{"formula": "Mo (110), bare", "case": "full inhibitor layer of pinacolborane (bound by HBpin → BC6H12O2* + ½ H2), supercell area 1.54 nm², surface density 2.6 molecules per nm²", "xc": "r2SCAN+rVV10", "remark": "this form may be reached only by further steps", "mean B–Mo bond distance between adsorbate and surface [Å]": 2.36, "mean O–Mo bond distance between adsorbate and surface [Å]": 2.23, "mean C–Mo bond distance between adsorbate and surface [Å]": 2.39, "mean fragment charge (Bader) for the largest adsorbed piece of a molecule [e]": -1.24, "change in the cell's dipole moment from the uninhibited surface (positive if its positive end points outward) [e Å]": 1.85}
{"formula": "the gas-phase reaction [PbEt2]2 → 2 PbEt2", "xc": "ωB97M-V//PBE0-D3(BJ)", "remark": "not checked against measurements", "enthalpy change of dissociation at 298 K [kJ/mol]": 36.0, "Gibbs free energy of reaction at 298 K and 1 bar [kJ/mol]": -19, "Gibbs free energy of reaction at 500 K and 1 bar [kJ/mol]": -57, "Gibbs free energy of reaction at 700 K and 1 bar [kJ/mol]": -94}
{"formula": "Ti", "sg": "P6_3/mmc, #194", "case": "C–vacancy complex, nearest neighbors of C: 6 Ti", "xc": "DFT (r2SCAN)", "closest C-Ti contact [Å]": 2.06, "d(C–nearest occupied ideal Ti site) [Å]": 2.00, "separation between the carbon atom and the closest vacant titanium lattice site [Å]": 3.5}
{"formula": "amorphous mixed oxide of indium, gallium and zinc in the atomic proportions 2:1:1", "case": "In atom (bonded to 6 O; 3.94 Å from the defect) at an O vacancy holding one H (charge +1; as H on metal; the missing O was bonded to 2 Ga and 1 Zn; nearest metals Ga at 1.9 Å, Zn at 1.9 Å, Ga at 2.4 Å, Ga at 2.4 Å and Ga at 3.4 Å)", "xc": "DFT (r2SCAN)", "remark": "not checked against measurements; a learned potential made the glass; without the cell's charged background, about 0.2 eV higher per unit of positive charge; with the core hole its sign may differ", "ΔEB(In 1s, initial state) with respect to the pristine-film In average [eV]": 0.30, "In 1s binding energy shift in the initial-state approximation, relative to the same atom without the defect [eV]": 0.05}
{"formula": "single Cr atom on suspended 1H-MoS2 monolayer with a 21.8° 5-7 tilt grain boundary having S-S bonds", "xc": "HSE06+rVV10 on r2SCAN+rVV10 geometries", "remark": "not checked against measurements; assumes that the spin changes freely; leaving the opening costs more", "penetration barrier through the sheet from the most stable site [eV]": 1.42}
{"formula": "gas-phase ion-pair formation e⁻ + BH(OMe)2 → BH(OMe)⁺ + OCH3⁻ + e⁻", "xc": "PBE0-D3(BJ)//ωB97X-D3(BJ)", "remark": "not checked against measurements", "thermochemical threshold at 0 K [eV]": 10.68}
{"formula": "loss of CHF from CHF2CHF to give CHF2 in the gas phase", "case": "parent molecule: 1,2,2-trifluoroethyl radical", "xc": "B2GP-PLYP-D3(BJ)//ωB97X-D3(BJ)", "remark": "not checked against measurements", "bond dissociation energy at 0 K [eV]": 3.78}
{"formula": "interstitial H near the interface of pseudomorphic Al0.25Ga0.75N on GaN(0001)", "case": "2.5 Å into the Al0.25Ga0.75N from interface 1, the Ga face, (0001), of GaN against Al0.25Ga0.75N, bonded to 1 N at charge +1, bonded to 3 Ga at charge -1", "xc": "TASK", "remark": "one site in one model; one charge is only metastable; the same calculation in HSE06 missed its lab check", "Fermi level position above the GaN VBM where the stable charge state changes between +1 and 0 [eV]": 3.24}
{"formula": "TiB2", "sg": "P6/mmm, #191", "case": "molybdenum substituting for titanium, rich conditions defined by equilibrium with the elemental solids or by vacancy formation energies falling to zero, other intermetallic or compound phases disregarded", "xc": "DFT (r2SCAN)", "remark": "not checked against measurements; may not be converged with the cell's size", "E_sol(Mo), Ti-rich, μ_Mo = E_bulk(Mo) [eV]": 2.02, "E_sol(Mo), B-rich, μ_Mo = E_bulk(Mo) [eV]": -1.34}
{"formula": "Pd_4 cluster on α-cristobalite SiO2(101) with 4.9 single silanols per nm²", "case": "most favorable adsorption geometry found, cluster unreacted with the surface", "xc": "DFT (PBEsol)", "remark": "the same calculation in r2SCAN+rVV10 missed its lab check; may include a change of the surface itself; rests on an intact structure that is metastable against reacting with the surface", "energy cost of splitting off one atom as an isolated adatom [eV]": 1.52}
{"formula": "gaseous InMe2(SMe)", "xc": "PBE0-D3(BJ)", "dipole moment μ [D]": 2.19, "E(HOMO) [eV]": -6.49, "calculated frontier orbital energy gap [eV]": 5.56, "ZPVE [kJ/mol]": 287.5, "S⦵(298 K) [J/(mol K)]": 427, "harmonic frequency of the strongest IR band [1/cm]": 741}
{"formula": "CCHCHCHC* dissociation into CHCHCHC* and C* on the Al/Sc-terminated Al3Sc(111) surface", "xc": "harmonic transition-state theory on r2SCAN+rVV10//rev-vdW-DF2", "remark": "the same calculation in rev-vdW-DF2 missed its lab check on barriers; an adsorbed atom has sunk below the surface", "300 °C reverse rate constant per site at unit coverages, log10(k/s⁻¹)": -1.5}
{"formula": "IrF3⁻ + Cl dissociation channel of electron attachment to an isolated IrF3Cl molecule", "xc": "B2GP-PLYP-D3(BJ)//ωB97X-D3(BJ)", "remark": "not checked against measurements; a ground state's spin is unsure", "thermochemical threshold at 0 K [eV]": -0.06}
{"formula": "RuSi", "sg": "Pm-3m, #221", "case": "substitutional Ru on the Si sublattice paired with a single Si vacancy", "xc": "RPBE + transition-state theory with r2SCAN vibrations", "remark": "the same calculation in r2SCAN missed its lab check on diffusion in compounds; uses lower magnetic states in which it wasn't relaxed", "base-10 logarithm of the defect diffusivity in cm²/s at 300 °C": -17.1}
{"formula": "slab model of the cubic ZrO2 (110) surface (Fm-3m, free-standing, 8 cation layers)", "case": "H2O coverage of 2 per 36 Å² on each side", "xc": "r2SCAN+rVV10", "remark": "not checked against measurements; the film left that phase as it relaxed, and what it became depends on the search", "effective coordination number (ECN) in cation layer 1 from the surface, top and bottom averaged": 6.4, "effective coordination number (ECN) in cation layer 2 from the surface, top and bottom averaged": 6.55, "effective coordination number (ECN) in cation layer 3 from the surface, top and bottom averaged": 6.8, "effective coordination number (ECN) in cation layer 4 from the surface, top and bottom averaged": 6.7}
{"formula": "non-crystalline Ga-Zn oxide of metal composition Ga:Zn = 1:1", "case": "Zn atom (bonded to 4 O and 1 H; to 4 O without the defect; 1.91 Å from the defect) at an O vacancy holding one H (charge -1; as H on metal; the missing O was bonded to 2 Ga and 1 Zn; nearest metals Ga at 1.9 Å, Zn at 1.9 Å, Ga at 2.4 Å, Zn at 3.2 Å and Ga at 3.3 Å)", "xc": "DFT (r2SCAN)", "remark": "such values missed their lab check; a learned potential made the glass; metals trap two of the electrons, and in HSE06 such forms are almost never as stable as charge +1", "⁶⁷Zn quadrupole coupling constant (C_Q) [MHz]": -23.3, "asymmetry ηQ of the quadrupole coupling tensor": 0.85}
{"formula": "H-WSTe/MoSe2 van der Waals bilayer with AbA CbC stacking (Janus monolayer on top, ordered Te-W-S upward)", "case": "stacking written from the bottom layer up, anion sites capitalized, lattice mismatch fully accommodated by strain", "xc": "HSE06 on r2SCAN+rVV10 geometries", "remark": "not checked against measurements", "valence band edge Ev at the zone centre relative to the vacuum above the top surface [eV]": -6.172, "contribution of layer 1 from the bottom to the valence band maximum [%]": 2, "contribution of layer 2 from the bottom to the valence band maximum [%]": 98, "CBM at K vs. vacuum (top surface) [eV]": -5.319, "CBM weight on layer 1 from the bottom [%]": 100, "CBM weight on layer 2 from the bottom [%]": 0.00}
{"formula": "wurtzite GaN with 16.7% Mg and 16.7% Si on the cation sublattice", "case": "(0001) film, 0% biaxial strain, one Ga32Mg8Si8N48 SQS", "xc": "DFT (r2SCAN)", "remark": "the same calculation in r2SCAN+rVV10 missed its lab check", "optical dielectric constant normal to the c-axis": 5.01, "ion-clamped dielectric constant parallel to c": 5.17}
{"formula": "Gd-doped m-HfO2 (P21/c), 6.25 cat% Gd, with 1.56% compensating O vacancies", "case": "in-plane lattice fixed to the polar phase's (001) plane at -2% biaxial strain, most stable orientation of this phase, one Hf30Gd2O63 special quasirandom structure", "xc": "DFT-LDA", "remark": "not checked against measurements", "short lattice constant of the pseudocubic cell [Å]": 4.896, "intermediate edge length of the pseudocubic cell [Å]": 5.095, "longest pseudocubic axis [Å]": 5.330}
{"formula": "4H-SiC with SiO2 films on its polar faces", "case": "O atom (bonded to 2 Si at 1.67 to 1.68 Å with an angle of 120°; 5.9 Å from the defect's centre; 1.0 Å into the amorphous SiO2 from the interface at the Si face (0001) of 4H-SiC) at interstitial H (charge -1; 4.7 Å into the amorphous SiO2 from the interface at the C face (000-1) of 4H-SiC) in a stack", "xc": "PBEsol ΔSCF on HSE06 geometries", "remark": "atoms' shifts narrowly missed their lab check; one small model of the interface", "oxygen 1s binding energy minus its average over the interior of the amorphous SiO2 lacking the defect [eV]": -0.96, "O 1s initial-state shift with respect to the average binding energy in the interior of the amorphous SiO2 without the defect [eV]": -0.17, "final-state shift ΔEFS(O 1s) vs. the mean line inside a-SiO2 without the defect [eV]": -0.79}
{"formula": "the aqueous oxidation of the Si-H bond of Si(OSiH3)(SiH3)2-H (a cluster model of silicon's native oxide) by H2O2", "case": "3 further explicit waters, etchant at 1 mol/L, multistep oxidation", "xc": "ωB97M-V/SMD//B3LYP-D4", "remark": "this method missed its lab check", "electronic energy of the reactant complex relative to the isolated reactants [kJ/mol]": -25.9, "ΔE_elec of TS1 (Si–O formation, 2 H transfers) vs. separated reactants [kJ/mol]": 19.0, "relative electronic energy of the adduct intermediate (separated reactants set to zero) [kJ/mol]": 16.7, "electronic energy of the second transition state relative to the separated reactants (H-O forms, Si-H breaks, O-O breaks and H transfer) [kJ/mol]": 76.1, "electronic energy of the post-reaction complex with respect to the separated reactants [kJ/mol]": -476.0}
{"formula": "(11-20) slab in vacuum with 16 cation layers cleaved from bulk wurtzite GaN (space group P6_3mc)", "case": "bare surfaces", "xc": "r2SCAN+rVV10", "remark": "not checked against measurements", "average Bader charge per cation in cation layer 1 from each surface, both sides averaged [e]": 1.52, "average Bader charge per cation in cation layer 2 from each surface, both sides averaged [e]": 1.62, "average Bader charge per cation in cation layer 3 from each surface, both sides averaged [e]": 1.61, "average Bader charge per cation in cation layer 4 from each surface, both sides averaged [e]": 1.62, "average Bader charge per cation in cation layer 5 from each surface, both sides averaged [e]": 1.62, "average Bader charge per cation in cation layer 6 from each surface, both sides averaged [e]": 1.62}
{"formula": "surface reaction TaF5* + SiCl3* ⟶ TaF4* + SiCl3F* on the Si-terminated TaSi2(10-12) slab", "xc": "rev-vdW-DF2", "remark": "this method puts whole depositions too far uphill", "reaction energy relative to isolated adsorbed species, without coadsorbate interactions [eV]": 0.07}
{"formula": "gas-phase reaction CoCp(CO) + Si(OH)(OSiH3)3 → CoH(OSi(OSiH3)3)Cp(CO)", "case": "second reactant: a molecular model of a lone silanol; surface modeled: silica", "xc": "r2SCAN-D4//ωB97X-D3(BJ)", "remark": "not checked against measurements", "298 K activation enthalpy for the singlet channel measured from the separated-reactant asymptote [kJ/mol]": 27.2}
{"formula": "interstitial N in a TiN(001)/m-ZrO2(010)/TiN(001) stack with an excess of 5.5 O per nm²", "case": "0.7 Å from the outermost atomic plane of the electrode at interface 1, 9.2×10¹³ cm⁻²", "xc": "DFT (r2SCAN)", "remark": "one site in one model; includes a wider rearrangement of the stack; another form of the defect shifts it differently; only its sign was checked against measurements", "electron barrier shift (positive for an increase in effective work function) [eV]": 0.12}
{"formula": "gas-phase dissociative ionization e⁻ + C6H5Br → Ph + Br⁺ + 2 e⁻", "case": "parent molecule: bromobenzene", "xc": "PBE0-D3(BJ)//ωB97X-D3(BJ)", "thermochemical threshold at 0 K [eV]": 15.23}
{"formula": "neutral Cu atom interacting with a neutral Cs atom in vacuum", "case": "minimum-energy electronic state among those found", "xc": "scalar-relativistic r2SCAN", "energy separation of the two lowest-lying electronic configurations found at an internuclear distance of 0.5 Å [eV]": 0.97, "energy separation of the two lowest-lying electronic configurations found at an internuclear distance of 0.6 Å [eV]": 0.55, "energy separation of the two lowest-lying electronic configurations found at an internuclear distance of 0.7 Å [eV]": 0.09, "energy separation of the two lowest-lying electronic configurations found at an internuclear distance of 0.8 Å [eV]": 0.45, "energy separation of the two lowest-lying electronic configurations found at an internuclear distance of 0.9 Å [eV]": 0.86, "energy separation of the two lowest-lying electronic configurations found at an internuclear distance of 1.2 Å [eV]": 0.93}
{"formula": "the reaction CH2CH* → C2H2* + H* on Hf/N-terminated HfN(100)", "xc": "harmonic transition-state theory on optB88-vdW//rev-vdW-DF2", "remark": "the same calculation in rev-vdW-DF2 missed its lab check on barriers; the program warned about an electronic state", "base-10 logarithm of the forward reaction rate constant in s⁻¹ at 200 °C": 4.0, "base-10 logarithm of the forward reaction rate constant in s⁻¹ at 300 °C": 5.5, "base-10 logarithm of the forward reaction rate constant in s⁻¹ at 400 °C": 6.6, "300 °C reverse rate constant per site at unit coverages, log10(k/s⁻¹)": 5.6}
{"formula": "gaseous FeH(CO)2", "case": "name: dicarbonylhydridoiron", "xc": "ωB97M-V without VV10//ωB97X-D3(BJ)", "remark": "a ground state's spin is unsure", "molecular dipole moment [D]": 2.63}
{"formula": "amorphous HfO2 film surface with an areal OH density of 6.7/nm²", "case": "reaction Hf(NEtMe)4 → HfC12H32N4(H)* (in which the surface's O-H bond parts, with what it took from the surface in brackets; Hf(NEtMe)4 = tetrakis(ethylmethylamido)hafnium) at a full inhibitor layer of acetic acid (bound by AcOH + OH* → C2H3O2* + H2O; 6.7 per nm²), less one molecule per cell,, in-plane cell area 1.19 nm², pressure of the gas 10 Pa", "xc": "transition-state theory on r2SCAN+rVV10", "remark": "not checked against measurements; crowded by its periodic images; one patch of a glass that a learned potential made; the product can fall back, so it assumes a further step that takes 1 s; with estimated vibrations", "common logarithm of the net per-site reaction rate in s⁻¹ at 150 °C, competition from other reactions ignored": -5.7, "common logarithm of the net per-site reaction rate in s⁻¹ at 250 °C, competition from other reactions ignored": -5.9, "common logarithm of the net per-site reaction rate in s⁻¹ at 350 °C, competition from other reactions ignored": -7.2}
{"formula": "Sn2Zr", "sg": "Fddd, #70", "case": "lattice parameters a < b < c", "xc": "r2SCAN + Boltzmann transport with electron-phonon scattering", "remark": "this method missed its lab check on Hall coefficients for a constant mean free path", "weak-field ordinary Hall coefficient at 295 K with the magnetic field along the a axis [×10⁻¹⁰ m³/C]": -0.785, "ordinary Hall coefficient R0 at 295 K in a weak field parallel to b (negative for electron-like carriers) [×10⁻¹⁰ m³/C]": -1.82, "ordinary Hall coefficient R0 in the low-field limit (T = 295 K, H ∥ c, negative for electrons) [×10⁻¹⁰ m³/C]": -1.70, "directionally averaged low-field Hall coefficient R0 at T = 295 K [×10⁻¹⁰ m³/C]": -1.44, "phonon-limited μH at 295 K (from directional averages) [cm² V⁻¹ s⁻¹]": 9.2}
{"formula": "W (110), bare", "case": "reaction MoCp2H2 → MoH(C5H5)2* + H* (MoCp2H2 = bis(cyclopentadienyl)dihydridomolybdenum) at a full inhibitor layer of acetylacetone (enol) (bound by Hacac → C5H7O2* + ½ H2; 2.7 per nm²), in-plane cell area 1.48 nm², pressure of the gas 10 Pa", "xc": "transition-state theory on rev-vdW-DF2//r2SCAN+rVV10", "remark": "not checked against measurements; a higher saddle may lie on the way; assumes that the H is carried off; from a constrained structure, not a true saddle; other bonds change too; the inhibitors move aside, over an unknown barrier; the top may be a constrained point on the way into the layer; with estimated vibrations", "common logarithm of the net per-site reaction rate in s⁻¹ at 150 °C, competition from other reactions ignored": -31.7, "common logarithm of the net per-site reaction rate in s⁻¹ at 250 °C, competition from other reactions ignored": -25.8, "common logarithm of the net per-site reaction rate in s⁻¹ at 350 °C, competition from other reactions ignored": -21.8}